First-principles data

We ran revTPSS on Ge₅Si₉ (No. 160) and found that its directionally averaged hole effective mass (harmonic mean) is 0.158 m₀.